Within r2SCAN+rVV10, monoclinic (P21/c) ZrO2 with Mg on 3.12% of the cation sites, compensating vacancies on 1.56% of the O sites and uncompensated vacancies on 1.56% of the O sites (stress-free, one quasi-random Zr31MgO62 cell) (remark: not checked against measurements) is found to have an energy difference from the polar Pca2_1 phase, E − E(Pca2_1) of -27.2 meV per formula unit. Within r2SCAN+rVV10, monoclinic P21/c HfO2 co-doped with Y (6.25%) and W (3.12%) on the cation sublattice (fully relaxed, single Hf29Y2WO64 SQS) (remark: not checked against measurements) is found to have an energy difference from the polar Pca2_1 phase, E − E(Pca2_1) of -35.5 meV per formula unit. antipolar orthorhombic (Pbca) HfO2 with Ca on 3.12% of the cation sites and Nb on 6.25% of the cation sites (stress-free, one quasi-random Hf29Nb2CaO64 cell) was studied in PBEsol (remark: not checked against measurements), where its energy difference from the polar Pca2_1 phase, E − E(Pca2_1) equals -16.7 meV per formula unit. Within HSE06 on r2SCAN+rVV10 geometries, monoclinic P21/c HfO2 co-doped with Mg (3.12%) and Ta (6.25%) on the cation sublattice (fully relaxed, single Hf29Ta2MgO64 SQS) (remark: not checked against measurements) is found to have an energy difference from the polar Pca2_1 phase, E − E(Pca2_1) of -68.1 meV per formula unit. tetragonal (P42/nmc) ZrO2 with C on 1.56% of the anion sites and compensating vacancies on 1.56% of the O sites (stress-free, Zr32CO62 cell) was studied in r²SCAN (remark: the same calculation in r2SCAN+rVV10 missed its lab check), where its energy difference from the polar Pca2_1 phase, E − E(Pca2_1) equals 7.8 meV per formula unit. monoclinic (P21/c) HfO2 with Y on 3.12% of the cation sites and H on 1.56% of the anion sites (stress-free, one quasi-random Hf31YO63H cell) was studied in HSE06 on r2SCAN+rVV10 geometries (remark: not checked against measurements), where its energy difference from the polar Pca2_1 phase, E − E(Pca2_1) equals -66.4 meV per formula unit. Hf0.5Zr0.5O2:C in the monoclinic P21/c phase, C on 3.12% of the anion sublattice, compensating V_O on 3.12% of sites (fully relaxed, single Hf16Zr16C2O60 SQS) was studied in PBEsol (remark: not checked against measurements), where its energy difference from the polar Pca2_1 phase, E − E(Pca2_1) equals -50.5 meV per formula unit. Within HSE06 on r2SCAN+rVV10 geometries, tetragonal P42/nmc ZrO2 with Sc and W substituting 12.5% and 6.25% of the cations, respectively (fully relaxed, single Zr26Sc4W2O64 SQS) (remark: the same calculation in r2SCAN+rVV10 missed its lab check) is found to have an energy difference from the polar Pca2_1 phase, E − E(Pca2_1) of -3.1 meV per formula unit.